Calculated properties

At the r²SCAN+U shifted to the HSE06 gap level, BaHoFe2O5 [Pmma] shows a refractive index at 589 nm (along a) of 2.34, a refractive index at 589 nm (along b) of 2.29 and a refractive index at 589 nm (along c) of 2.22. At the r²SCAN shifted to the HSE06 gap level, Na5CuO4 [P4/nmm] shows a refractive index at 589 nm (across c) of 2.12 and a refractive index at 589 nm (along c) of 1.68. At the r²SCAN shifted to the HSE06 gap level, monoclinic ZnBeS2 [Cm, No. 8] shows a refractive index at 589 nm (along b) of 2.32, a refractive index at 589 nm (along a) of 2.33 and a refractive index at 589 nm (perpendicular to the ab plane) of 2.36. At the r²SCAN+U shifted to the HSE06 gap level, Ba2CuMgV2F14 [C2/c] shows a refractive index at 589 nm (at 45° from a) of 1.56, a refractive index at 589 nm (at 42° from c) of 1.60 and a refractive index at 589 nm (along b) of 1.62. At the r²SCAN+U shifted to the HSE06 gap level, MnF3 [P42/mnm] shows a refractive index at 589 nm (across c) of 1.78 and a refractive index at 589 nm (along c) of 1.72. At the r²SCAN+rVV10 shifted to the HSE06 gap level, K2Ac2PaTe6 [C2/m] shows a refractive index at 589 nm (perpendicular to the ab plane) of 2.24, a refractive index at 589 nm (along a) of 2.44 and a refractive index at 589 nm (along b) of 2.45. According to r²SCAN shifted to the HSE06 gap, RbSbO2 [C2/c] has a refractive index at 589 nm (along b) of 1.85, a refractive index at 589 nm (nearly perpendicular to the bc plane) of 1.92 and a refractive index at 589 nm (at 8° from c) of 2.02. According to r²SCAN+rVV10 shifted to the HSE06 gap, triclinic C10H14N3O8P [P-1, No. 2] has a refractive index at 589 nm (at 19° from a) of 1.57, a refractive index at 589 nm (at 48° from c) of 2.06 and a refractive index at 589 nm (at 37° from b) of 2.19. According to r²SCAN+U shifted to the HSE06 gap, Na2Fe(SO4)2·2H2O [P21/c] has a refractive index at 589 nm (at 23° from c) of 1.59, a refractive index at 589 nm (along b) of 1.60 and a refractive index at 589 nm (at 39° from a) of 1.62. At the r²SCAN+rVV10 shifted to the HSE06 gap level, trigonal Li2UAt6 [P-31m, No. 162] shows a refractive index at 589 nm (across c) of 2.39 and a refractive index at 589 nm (along c) of 2.36. According to r²SCAN shifted to the HSE06 gap, triclinic Cd2(HF2)(PF6)F2 [P-1, No. 2] has a refractive index at 589 nm (at 39° from b) of 1.49, a refractive index at 589 nm (at 30° from c) of 1.50 and a refractive index at 589 nm (at 17° from a) of 1.53. At the r²SCAN shifted to the HSE06 gap level, monoclinic Cu2HfTe3 [C2/m, No. 12] shows a refractive index at 589 nm (along b) of 3.67, a refractive index at 589 nm (at 47° from a) of 3.77 and a refractive index at 589 nm (at 38° from c) of 4.49. At the r²SCAN+rVV10 shifted to the HSE06 gap level, monoclinic Ba3Te2F2 [C2/m, No. 12] shows a refractive index at 589 nm (nearly perpendicular to the bc plane) of 2.28, a refractive index at 589 nm (along b) of 2.40 and a refractive index at 589 nm (at 10° from c) of 2.49. At the r²SCAN+U shifted to the HSE06 gap level, triclinic Ba7Cr(BO3)6 [P-1, No. 2] shows a refractive index at 589 nm (at 51° from a) of 1.81, a refractive index at 589 nm (at 30° from c) of 1.81 and a refractive index at 589 nm (at 15° from b) of 2.43. At the r²SCAN+rVV10 shifted to the HSE06 gap level, C11H12N2O2 [P-1] shows a refractive index at 589 nm (at 37° from a) of 1.62, a refractive index at 589 nm (at 30° from c) of 1.83 and a refractive index at 589 nm (at 43° from b) of 1.98. At the r²SCAN+rVV10 shifted to the HSE06 gap level, monoclinic CsLi2TlCl6 [Cm, No. 8] shows a refractive index at 589 nm (nearly perpendicular to the bc plane) of 1.80, a refractive index at 589 nm (along b) of 1.81 and a refractive index at 589 nm (at 3° from c) of 1.81. At the r²SCAN shifted to the HSE06 gap level, CaP [P-62m] shows a refractive index at 589 nm (across c) of 2.82 and a refractive index at 589 nm (along c) of 3.72. According to r²SCAN shifted to the HSE06 gap, orthorhombic BeInF3 [Pnma, No. 62] has a refractive index at 589 nm (along a) of 1.99, a refractive index at 589 nm (along b) of 1.76 and a refractive index at 589 nm (along c) of 2.14. At the r²SCAN shifted to the HSE06 gap level, AgF3 [P6122] shows a refractive index at 589 nm (across c) of 2.58 and a refractive index at 589 nm (along c) of 3.30. At the r²SCAN+rVV10 shifted to the HSE06 gap level, monoclinic (I2)(AsF6) [C2/m, No. 12] shows a refractive index at 589 nm (at 45° from c) of 1.58, a refractive index at 589 nm (along b) of 2.31 and a refractive index at 589 nm (at 30° from a) of 3.03. At the r²SCAN+U shifted to the HSE06 gap level, tetragonal RbMoO(PO4)Cl [P4/nmm, No. 129] shows a refractive index at 589 nm (across c) of 1.76 and a refractive index at 589 nm (along c) of 1.91. According to r²SCAN+rVV10 shifted to the HSE06 gap, KAuBr2Cl2 [C2/c] has a refractive index at 589 nm (perpendicular to the bc plane) of 2.30, a refractive index at 589 nm (along c) of 2.55 and a refractive index at 589 nm (along b) of 2.90. According to r²SCAN shifted to the HSE06 gap, wurtz-kesterite Li2ZnGeSe4 has a refractive index at 589 nm (perpendicular to the ab plane) of 2.45, a refractive index at 589 nm (along a) of 2.49 and a refractive index at 589 nm (along b) of 2.50. According to r²SCAN shifted to the HSE06 gap, Sr3TbRhO6 [R-3c] has a refractive index at 589 nm (across c) of 2.04 and a refractive index at 589 nm (along c) of 2.17.